Simulation summary

| Formula | Space group | System | Theory | Remark | Result |
|---|---|---|---|---|---|
| InGa4Al2As7 | R3m, #160 | neutral V_As (site 3 of 7), 42-atom host supercell | PBEsol | - | calculated gap between filled and empty levels 0.000 eV |
| Y6NiSn2 | P-62m, #189 | Pb_Sn, 1/6 substitution | r2SCAN | - | substitution energy 0.3 eV |
| FrHO | Cmc21, #36 | neutral O_i, 36-atom host supercell | HSE06 | - | calculated gap between filled and empty levels 2.252 eV; net spin moment of the cell 2 μB; largest spin moment on one atom 1.116 μB |
| Ga3AlP2As2 | Cmm2 | neutral Ga-on-As antisite, 32-atom cell, from the pure elements | mBEEF | doubtful: it includes the strain energy of another functional's geometry | formation energy 3.0 eV |
| Fe6Al2B | P-62m, #189 | neutral Al_Fe (14-fold site), 27-atom supercell, elemental reference states | r²SCAN+rVV10 | doubtful: it includes the strain energy of another functional's geometry | formation energy 0.3 eV |
| RbTeF6 | - | (11-20) thin film, thickness ≈ 8 Å, indices referred to the ordered cell, Cl substituted for the outermost F | LDA | doubtful: the average over energy may be far from the value at the Fermi level itself, and can even change the other way | density of states within about 0.2 eV of the Fermi level 0.675 states/eV per atom |
| ordered Cs2CaCl2I1.5Br0.5 | Amm2, #38 | - | r2SCAN | - | mean electron effective mass 0.50 m_e |
| Pd5Zn2Al | I4/mmm, #139 | (100) facet, 6.0 Å slab | PBEsol | doubtful | density of states within about 0.2 eV of the Fermi level 0.447 states/eV per atom |